Computed values

L10 PdPt [P4/mmm]
functional: EAM (force field)
Debye temperature derived from elastic moduli: 266.5 K

ZnCdGe₂O₆ [R3, rhombohedral]
functional: PBE
Debye temperature derived from elastic moduli: 393.6 K

AlGaIn₂P₄ [Cm, monoclinic]
functional: PET-OMAD-S (machine-learned potential)
Debye temperature derived from elastic moduli: 342.4 K

WCrTi₄N₆ [C2/m, monoclinic]
functional: PET-OMat-S (machine-learned potential)
Debye temperature derived from elastic moduli: 618.2 K

YSc2InGa2N6 [Cm]
functional: PET-OMat-S (machine-learned potential)
Debye temperature derived from elastic moduli: 515.8 K

Zr₂HfN₃ [Immm, orthorhombic]
functional: PBE
Debye temperature derived from elastic moduli: 583.6 K

ordered Hf₀.₅Zr₀.₅ [R3̄m, rhombohedral]
functional: PBE
Debye temperature derived from elastic moduli: 233.0 K

NbTaHfSrO₈ [Cm, monoclinic]
functional: SevenNet-0+D3(BJ) (machine-learned potential)
Debye temperature derived from elastic moduli: 299.3 K

CsKSn4Cl10 [I422]
functional: PET-OMAD-S (machine-learned potential)
Debye temperature derived from elastic moduli: 140.4 K

La₂BC₃ [Amm2, orthorhombic]
functional: SevenNet-0 (machine-learned potential)
Debye temperature derived from elastic moduli: 300.8 K

PbTiSrBaO₆ [Pmm2, orthorhombic]
functional: SevenNet-0 (machine-learned potential)
Debye temperature derived from elastic moduli: 379.9 K

BaPbS2 [P21/c]
functional: PET-OMat-S (machine-learned potential)
Debye temperature derived from elastic moduli: 175.4 K